Simulation summary

Ba3SrCa2W2O12 in No. 1; r2SCAN; position of the strongest Raman peak: 827 cm-1; area % of the strongest Raman peak: 25; Raman efficiency (strongest line): 130 ×10⁻⁹ per cm per sr; combined scattering efficiency of all Raman-active modes: 540 ×10⁻⁹ per cm per sr; average high-frequency dielectric constant ε_∞: 4.13